First-principles data

With HSE06, we obtain for LiAg2AlF6 [Fm-3m] a formation energy of -2.58 eV/atom.
Calculations on Y4Rh3Pd [P4/mmm] with PET-OMat-S (machine-learned potential) yield a formation energy of -0.85 eV/atom.
Calculations on Hf2Ti3NbN6 [P-3m1] with PET-MAD-S 1.6 (machine-learned potential) yield a formation energy of -1.82 eV/atom.
Calculations on η-Ti3N2 [R-3m] with SevenNet-0 (machine-learned potential) yield a formation energy of -1.28 eV/atom.
Calculations on Cu3PSe4 [P-43m] with LDA (remark: doubtful: it includes the strain energy of another functional's geometry) yield a formation energy of -0.10 eV/atom.
With HSE06, we obtain for HfZrPtTeS5 [Cm] (remark: doubtful: it includes the strain energy of another functional's geometry) a formation energy of -1.17 eV/atom.
Calculations on Li6S2Se [I4/mmm] with PBEsol+D3 (remark: doubtful: it includes the strain energy of another functional's geometry) yield a formation energy of -1.38 eV/atom.
With r2SCAN+SOC, we obtain for AgAlSeTe [I212121] (remark: doubtful: it includes the strain energy of another functional's geometry) a formation energy of -0.57 eV/atom.
Calculations on In2Ga2SbAs3 [P4mm] with r2SCAN yield a formation energy of -0.01 eV/atom.
With r2SCAN, we obtain for CuGaSn2O6 [R3] a formation energy of -1.55 eV/atom.
With LDA, we obtain for CuMn2SnO6 [R3] (remark: doubtful: it includes the strain energy of another functional's geometry) a formation energy of -1.61 eV/atom.
With rVV10, we obtain for AsSCl [P3m1] a formation energy of -0.52 eV/atom.
Calculations on Y2N [R-3m] with r2SCAN+D3(BJ) yield a formation energy of -1.26 eV/atom.
Calculations on Cu7Ga [Fm-3m] with PET-OMat-S (machine-learned potential) yield a formation energy of -0.05 eV/atom.
With r2SCAN+D4, we obtain for CsHgInCl6 [P312] a formation energy of -1.45 eV/atom.
Calculations on Cd3Nb2O8 [C2/m] with PBEsol yield a formation energy of -1.93 eV/atom.
Calculations on TiRhAl2 [P-6m2] with BEEF-vdW yield a formation energy of -0.52 eV/atom.
Calculations on LiYAuTl [F-43m] with vdW-DF yield a formation energy of -0.43 eV/atom.
With HSE06, we obtain for NiAu7 [Fm-3m] a formation energy of 0.08 eV/atom.
With rMS-RPBEl, we obtain for Sc2N [P63mc] a formation energy of -1.17 eV/atom.
Calculations on AuAg [P-3m1] with PET-OMat-S (machine-learned potential) yield a formation energy of -0.03 eV/atom. Experiment gives Ag0.5Au0.5 (alloy, Fm-3m) a formation enthalpy of -0.95 kcal/mol (solid solution).
Calculations on Cu2TiSnO6 [Pmm2] with r2SCAN+D3(BJ) (remark: not the ground state) yield a formation energy of -1.67 eV/atom.
With r2SCAN+SOC, we obtain for Cu3BiS4 [I-42m] a formation energy of -0.28 eV/atom.
With rVV10, we obtain for BeCu2GeTe4 [I-42m] (remark: doubtful: it includes the strain energy of another functional's geometry) a formation energy of -0.09 eV/atom.
Calculations on Mo2NiRh [Pmm2] with PET-OMat-S (machine-learned potential) yield a formation energy of -0.10 eV/atom.
Calculations on ordered ScTe0.5Se0.5 [P-6m2] with SCAN yield a formation energy of -1.50 eV/atom.
With r2SCAN, we obtain for Sr3Ga2Se6 [I4/mmm] a formation energy of -1.43 eV/atom.
Calculations on Ni3InSn2 [R32] with PBEsol yield a formation energy of -0.22 eV/atom.
With HSE06, we obtain for CaBeSbH [P3m1] (remark: doubtful: it includes the strain energy of another functional's geometry) a formation energy of -0.63 eV/atom.
Calculations on MgLi5 [P-62m] with PBEsol yield a formation energy of -0.02 eV/atom.
Calculations on KInMo2O8 [P-3m1] with r2SCAN yield a formation energy of -2.13 eV/atom.
With PBEsol, we obtain for Zr2RuZn [P4/mmm] a formation energy of -0.44 eV/atom.